{"formula": "LiInSi₂O₆ clinopyroxene", "xc": "r2SCAN shifted to the HSE06 gap", "E_onset (direct absorption, α = 1/μm) [eV]": 5.92, "calculated absorption onset energy minus bandgap [eV]": 0.23, "E_onset (direct absorption, α = 10/μm) [eV]": 7.09, "optical absorption coefficient for vertical transitions at a wavelength of 589 nm [per μm]": 0.00, "theoretical maximum power conversion efficiency of a 0.5 μm thick solar cell from direct absorption [%]": 0.0}
{"formula": "C6H4CaN2O5", "sg": "P21/c", "xc": "r2SCAN+rVV10", "electron effective mass for density of states calculations [m_e]": 2.6, "CB effective density of states at room temperature [cm⁻³]": 1.1e+20, "energy of the next conduction band above the lowest one [eV]": 0.00, "m_h* [m_e]": 7.1, "valence-band density-of-states effective mass [m_e]": 6.5, "effective valence band density of states (300 K) [cm⁻³]": 4.1e+20}